* In2Ga2AlN5 [C2]: PET-OMat-S (machine-learned potential) (remark: without LO-TO splitting) maximum zone-center phonon frequency (no LO-TO splitting) 656 cm⁻¹
* Al<sub>4</sub>Ir<sub>5</sub>W [P4/mmm]: PBEsol (remark: without LO-TO splitting) maximum zone-center phonon frequency (no LO-TO splitting) 442 cm⁻¹
* HfNiRhZn [I-4m2]: PBEsol (remark: without LO-TO splitting) maximum zone-center phonon frequency (no LO-TO splitting) 200 cm⁻¹
* CrNb [Pm-3m]: rVV10 (remark: without LO-TO splitting) maximum zone-center phonon frequency (no LO-TO splitting) 273 cm⁻¹
* Nb<sub>5</sub>W<sub>3</sub> [P4/mmm]: PBEsol (remark: without LO-TO splitting) maximum zone-center phonon frequency (no LO-TO splitting) 253 cm⁻¹
* CCrMn<sub>2</sub> [Cmcm]: MACE-MPA-0 (machine-learned potential) (remark: without LO-TO splitting) maximum zone-center phonon frequency (no LO-TO splitting) 547 cm⁻¹
* KN<sub>2</sub>Ta [I-42d]: PET-MAD-S 1.6 (machine-learned potential) (remark: without LO-TO splitting) maximum zone-center phonon frequency (no LO-TO splitting) 941 cm⁻¹
* Mo<sub>5</sub>Ta<sub>4</sub>W [P4/mmm]: MACE-MPA-0 (machine-learned potential) (remark: without LO-TO splitting) maximum zone-center phonon frequency (no LO-TO splitting) 249 cm⁻¹
* V2MoAu [P4/nmm]: PBEsol (remark: without LO-TO splitting) maximum zone-center phonon frequency (no LO-TO splitting) 296 cm⁻¹
* ZrSnS4 [Imma]: optB88-vdW (remark: without LO-TO splitting) maximum zone-center phonon frequency (no LO-TO splitting) 322 cm⁻¹
* Fe<sub>6</sub>Ge<sub>4</sub>Zr [R-3m]: PET-OMat-S (machine-learned potential) (remark: not the ground state; without LO-TO splitting) maximum zone-center phonon frequency (no LO-TO splitting) 310 cm⁻¹
* Hg3S2Te [Cc]: PBEsol (remark: without LO-TO splitting) maximum zone-center phonon frequency (no LO-TO splitting) 267 cm⁻¹